Calculated properties

compound & system & theory & remark & quadrupole coupling eQVzz/h of ⁶⁹Ga [MHz] & net spin on the atom (in its Voronoi cell) [electrons] \\
\hline
hexagonal gallium mononitride & As$_\text{N}$–Fe$_\text{Ga}$ center, charge +1, spin 2, about C3v symmetry, nucleus: Ga with 3 N at 1.92 to 1.93 Å and 1 As at 2.32 Å, 3.83 Å from the atom with the most spin, mean of 3 alike & PBEsol on HSE06 geometries & may be spin-contaminated & 20.9 & 0.017 \\